First-principles data

WC predicts that the wurtzite AlAs(11$\bar{2}$0) surface [No. 186] (d$_{slab}$ = 8.0 Å) (remark: doubtful: it includes the strain energy of another functional's geometry) has a surface energy of 0.75 J/m2. HSE gives a vanadium-for-W substitution in WSeTe [No. 186] (-1.5% (0001) epitaxial strain, dopant fraction 1/8) (remark: doubtful) a net spin moment of the cell of 0.500 μB and a largest spin moment on one atom of 0.647 μB. LAK gives a neutral Li interstitial in rock-salt YN [Fm-3m] (32-atom cell, Y-rich) (remark: doubtful: it includes the strain energy of another functional's geometry) a defect formation energy of 2.56 eV. GGA-PBEsol predicts that the LiCaMg$_2$(110) surface [No. 123] (d$_{slab}$ = 5.1 Å) (remark: doubtful) has a density of states within about 0.2 eV of the Fermi level of 0.727 states/eV per atom. vdW-DF-C09 predicts that SnGeBi4Te8 [C2/m] (remark: doubtful: it includes the strain energy of another functional's geometry) has an energy of formation of -0.22 eV/atom. GGA-PBEsol predicts that Sc$_2$Zn$_2$AlInO$_8$ [No. 8] has a calculated band gap of 2.00 eV. r²SCAN+D3(BJ) predicts that ZrSn$_2$S$_6$ [No. 12] has a lattice constant a of 19.13 Å, a lattice constant b of 3.657 Å, a lattice constant c of 5.925 Å, a density of 4.175 g/cm³, a mean distance to the nearest neighbour of 2.559 Å and a β of the conventional cell of 91.13 °. PBE+D3(BJ) gives ordered In$_{0.5}$Ga$_{0.5}$Se [No. 164] a lattice constant a of 3.892 Å and a lattice constant c of 16.51 Å.